Computed values

We ran LDA on the (001) face of K$_{2}$IrO$_{4}$ (C2/m) (t$_{film}$ = 17.4 Å) (remark: doubtful: the smearing may have much effect on the result) and found that its spin polarisation near the Fermi level is 69.40 % and its largest spin moment on one atom is 0.371 μB.
We ran PBEsol on Ni$_{5}$Au$_{4}$ (I4/mmm) and found that its spin polarisation near the Fermi level is -41.78 % and its largest spin moment on one atom is 0.391 μB.
We ran r2SCAN on a neutral silicon-site vacancy (7-fold site) in ZrCo$_{3}$Si$_{2}$ (C2/m) (supercell of 36 atoms) (remark: doubtful) and found that its spin polarisation near the Fermi level is -5.43 %, its net spin moment of the cell is 3.868 μB and its largest spin moment on one atom is 1.457 μB.
We ran HSE06 on the (110) surface of MnFe2CoNi2 (P4mm) (5.2 Å film) (remark: doubtful) and found that its spin polarisation near the Fermi level is -16.36 %.
When a neutral barium-site vacancy (site 2 of 2) in Ba$_{3}$ScFe$_{2}$O$_{9}$ (P$\bar{3}$m1) (supercell of 30 atoms) is calculated with r2SCAN (remark: doubtful), the spin polarisation near the Fermi level is -14.56 %.
When Ni$_{3}$Pt$_{5}$Pd$_{6}$Al$_{2}$ (C2) is calculated with HSE06, the spin polarisation near the Fermi level is -29.96 % and the largest spin moment on one atom is 1.409 μB.
When a titanium dopant on a hafnium site in HfMn (Fd$\bar{3}$m) (substituted fraction x = 1/12) is calculated with r2SCAN (remark: doubtful), the spin polarisation near the Fermi level is 1.20 %.
When a zinc dopant on a gallium site (site 1 of 2) in MnRu$_{4}$FeGa$_{2}$ (P4/mmm) (substituted fraction x = 1/8) is calculated with r2SCAN+rVV10 (remark: doubtful: the average over energy may be far from the value at the Fermi level itself, and can even change the other way), the spin polarisation near the Fermi level is 59.64 %.